1. monoclinic ZrO2 (space group P21/c), Al on Zr's site next to N on O's site, charge +1, spin 1/2, on the O site with 3 Zr at a mean 2.09 Å, about C1 symmetry, nucleus: Zr with 7 O at 2.01 to 2.37 Å, 2.97 Å from the atom with the most spin: r2SCAN on HSE06 geometries (remark: this charge is never the stable one; the isotropic part lacks core polarization; in a test radical the isotropic part was over 25% off the all-electron value) ⁹¹Zr dipolar hyperfine term T (A∥ = a_iso + 2T) -1.82 MHz